Calculated properties

| Crystal | Symmetry | Case | Method | Remark | Result |
|---|---|---|---|---|---|
| Cu16Cd7ZnSi8S32 | No. 8 | ion: Cu, by: vacancy, directions: 1 | HSE06 (on a learned potential's structures, which DFT didn't relax again where its forces were small, with any size correction from that potential's own relaxations, and in HSE06's lattice) | - | V_Cu hopping barrier E_mig for the easiest percolating pathway at the HSE06 level 0.81 eV |
| Zr4CN3 | No. 166 | - | DFT-PBEsol | - | bulk modulus K 260 GPa |
| intermetallic ThCo2Al5 | No. 71 | (1 0 3) surface, no spin | DFT-r2SCAN | - | γ_surf 1.51 J/m² |
| alpha-Na2UO4 | - | (0 1 0) surface | DFT-r2SCAN | - | IP 5.27 eV |
| MgZn4S5 | P3m1 | neutral Zn vacancy, Zn-rich | r²SCAN+rVV10 | - | formation energy 4.72 eV |
| wolframite-type InNbO4 | - | - | G0W0 with the Bethe-Salpeter equation (from r²SCAN) | estimated for the indirect exciton, with the direct one at 4.53 eV | calculated optical gap E_opt from G_0W_0 plus the Bethe-Salpeter equation 4.41 eV |
| lithium cadmium indium telluride LiCd2InTe4 | No. 121 | - | HSE06+D3 | - | calculated E_g 2.14 eV |
| palladium copper antimonide Pd6CuSb | No. 12 | - | DFT-r2SCAN | - | mass per unit volume 11.28 g/cm³; signed distance to the hull of all other phases (positive above) 18 meV per atom; atomization energy per atom 4.13 eV/atom; electronic DOS g(E_F) 0.41 per eV per atom |